Crystal	Symmetry	Case	Theory	Remark	Result
YIr2B2 (yttrium iridium boride)	Fddd, #70	-	HSE	-	N(E) within ~0.2 eV of EF 0.331 states/eV per atom
Pt(110) surface	I4/mmm, #139	film 7.1 angstroms in thickness	WC	-	N(E) within ~0.2 eV of EF 1.760 states/eV per atom
Fe-Co-Al compound Fe4CoAl2	R-3m, #166	-	HISS	-	N(E) within ~0.2 eV of EF 0.318 states/eV per atom; spin polarization near the Fermi level -31.07 %; largest single-site spin moment (m_max) 3.030 μB
YMn6Ge6 (yttrium manganese germanide)	P6/mmm, #191	(10-11) surface plane, film 7.7 angstroms in thickness	LDA	-	N(E) within ~0.2 eV of EF 0.900 states/eV per atom; spin polarization near the Fermi level -26.81 %; largest single-site spin moment (m_max) 3.871 μB
AuSn4	-	(001) film, about 10 Å thick, with Sb for the outermost Sn	r²SCAN	-	N(E) within ~0.2 eV of EF 0.310 states/eV per atom
Ag-In-Sn compound Ag3InSn2	Cmcm, #63	(010) surface plane, film 4.3 angstroms in thickness	GGA-PBEsol	-	N(E) within ~0.2 eV of EF 0.486 states/eV per atom
Rh-Ni compound RhNi3	Pmmn, #59	-	r2SCAN+rVV10	-	N(E) within ~0.2 eV of EF 1.206 states/eV per atom; spin polarization near the Fermi level -73.83 %; largest single-site spin moment (m_max) 0.982 μB
YScCu2	P4/mmm	-	HISS	-	N(E) within ~0.2 eV of EF 0.494 states/eV per atom; Fermi-surface average of vF 5.664 10⁵ m/s
Pd-Zn compound PdZn3	Pm-3m, #221	(111) surface plane, film 6.6 angstroms in thickness	OFR2	doubtful	N(E) within ~0.2 eV of EF 0.422 states/eV per atom
Ca-Mg-Zn compound CaMg2Zn9	C2/m, #12	(100) surface plane, film 8.5 angstroms in thickness	r2SCAN+D4	-	N(E) within ~0.2 eV of EF 0.339 states/eV per atom
Sr-Pt-Zn compound SrPtZn	Pnma, #62	(010) surface plane, film 8.9 angstroms in thickness	GGA-PBEsol	doubtful	N(E) within ~0.2 eV of EF 0.391 states/eV per atom
La-Y-Sc compound La4Y4Sc	I4/mmm, #139	-	r2SCAN-L	-	N(E) within ~0.2 eV of EF 1.765 states/eV per atom